1. alpha-Al2O3 [R-3c], Pd on Al's site, charge -2, spin 1/2, about C1 symmetry, nucleus: O with 3 Al at 1.77 to 1.86 Å and 1 Pd at 2.10 Å, 2.1 Å from the atom with the most spin: HSE06 ¹⁷O A_iso -17.0 MHz, anisotropic part b of the ¹⁷O hyperfine interaction (A∥ = a_iso + 2b) -5.78 MHz, net spin within the atom's Voronoi cell 0.029 electrons, atomic s spin population ρs (PAW sphere) 0.002 electrons, net p-electron spin within the atom's projector augmented-wave sphere 0.023 electrons
2. baddeleyite (ZrO₂), chlorine–lanthanum defect pair (Cl_O–La_Zr), charge +1, spin 1/2, on the O site with 3 Zr at a mean 2.09 Å, about C1 symmetry, nucleus: O with 3 Zr at 2.03 to 2.18 Å, 2.65 Å from the atom with the most spin: PBEsol on HSE06 geometries (remark: this charge is never the stable one) ¹⁷O A_iso -5.50 MHz, anisotropic part b of the ¹⁷O hyperfine interaction (A∥ = a_iso + 2b) -11.0 MHz, ¹⁷O CQ -1.07 MHz, net spin within the atom's Voronoi cell 0.070 electrons
3. baddeleyite-type HfO₂, fluorine–titanium defect pair (F_O–Ti_Hf), charge 0, spin 1/2, on the O site with 3 Hf at a mean 2.08 Å, about C1 symmetry, nucleus: O with 1 Ti at 2.10 Å and 3 Hf at 2.13 to 2.23 Å, 2.1 Å from the atom with the most spin: r2SCAN on HSE06 geometries (remark: in a test radical the isotropic part was over 25% off the all-electron value) ¹⁷O A_iso -0.09 MHz, anisotropic part b of the ¹⁷O hyperfine interaction (A∥ = a_iso + 2b) -2.16 MHz
4. ordered Hf₀.₅Zr₀.₅O₂ [Pc, no. 7], gold dopant on a hafnium site (Au_Hf), polar orthorhombic phase, Hf and Zr in alternate (001) planes, charge 0, spin 1/2, about C1 symmetry, nucleus: O with 1 Au at 2.05 Å, 1 Hf at 2.19 Å and 2 Zr at 2.20 to 2.32 Å, 2.56 Å from the atom with the most spin: DD-PBE0 on HSE06 geometries ¹⁷O A_iso -11.3 MHz, anisotropic part b of the ¹⁷O hyperfine interaction (A∥ = a_iso + 2b) -6.12 MHz, ¹⁷O CQ -6.23 MHz, net spin within the atom's Voronoi cell 0.031 electrons
5. wurtzite ZnO, lithium–lithium defect pair (Li_Zn–Li_Zn), charge -1, spin 1/2, about C1 symmetry, nucleus: O with 4 Zn at 1.95 to 1.99 Å, 3.06 Å from the atom with the most spin: HSE06 ¹⁷O A_iso -2.65 MHz, anisotropic part b of the ¹⁷O hyperfine interaction (A∥ = a_iso + 2b) -4.19 MHz, ¹⁷O CQ -0.43 MHz, asymmetry parameter η 0.63, net spin within the atom's Voronoi cell 0.021 electrons, atomic s spin population ρs (PAW sphere) 0.001 electrons
6. β-Ga2O3 [C2/m], Fe on Ga's site next to Zn on Ga's site, charge +2, spin 3, on the Ga site with 4 O at a mean 1.84 Å and the Ga site with 6 O at a mean 2.00 Å, about C1 symmetry, nucleus: O with 2 Ga at 1.82 to 1.96 Å and 1 Fe at 1.98 Å, 1.98 Å from the atom with the most spin: DD-PBE0 on HSE06 geometries (remark: the ground state is unsure) ¹⁷O A_iso -13.8 MHz, anisotropic part b of the ¹⁷O hyperfine interaction (A∥ = a_iso + 2b) -2.50 MHz, ¹⁷O CQ 4.91 MHz, net spin within the atom's Voronoi cell 0.163 electrons
7. bixbyite In₂O₃, molybdenum–fluorine defect pair (Mo_In–Fᵢ), charge +1, spin 1/2, on the In site with 6 O at a mean 2.19 Å, about C1 symmetry, nucleus: O with 1 Mo at 1.94 Å and 3 In at 2.27 to 2.31 Å, 1.94 Å from the atom with the most spin: DD-PBE0 on HSE06 geometries ¹⁷O A_iso -1.09 MHz, anisotropic part b of the ¹⁷O hyperfine interaction (A∥ = a_iso + 2b) -7.70 MHz, ¹⁷O CQ 2.84 MHz, net spin within the atom's Voronoi cell 0.046 electrons
8. A-type La₂O₃, tin dopant on a lanthanum site (Sn_La), charge -2, spin 1/2, about C1 symmetry, nucleus: O with 4 La at 2.34 to 2.58 Å, 3.46 Å from the atom with the most spin: r2SCAN on HSE06 geometries (remark: this charge is never the stable one; in a test radical the isotropic part was over 25% off the all-electron value) ¹⁷O A_iso -12.4 MHz, anisotropic part b of the ¹⁷O hyperfine interaction (A∥ = a_iso + 2b) -4.48 MHz
9. MgO [Fm3̄m, no. 225], fluorine–nitrogen defect pair (F_O–N_O), charge +1, spin 1/2, about C2 symmetry, nucleus: O with 6 Mg at 2.08 to 2.15 Å, 2.92 Å from the atom with the most spin, mean of 2 alike: HSE06 ¹⁷O A_iso -7.82 MHz, anisotropic part b of the ¹⁷O hyperfine interaction (A∥ = a_iso + 2b) -5.39 MHz, ¹⁷O CQ -0.38 MHz, asymmetry parameter η 0.31, net spin within the atom's Voronoi cell 0.030 electrons, atomic s spin population ρs (PAW sphere) 0.001 electrons
10. anatase TiO₂ [I4₁/amd, no. 141], aluminum–yttrium defect pair (Al_Ti–Y_Ti), charge -1, spin 1/2, about Cs symmetry, nucleus: O with 3 Ti at 1.92 to 2.00 Å, 2.69 Å from the atom with the most spin, mean of 2 alike: r2SCAN on HSE06 geometries (remark: this charge is never the stable one; in a test radical the isotropic part was over 25% off the all-electron value) ¹⁷O A_iso -10.9 MHz, anisotropic part b of the ¹⁷O hyperfine interaction (A∥ = a_iso + 2b) -7.24 MHz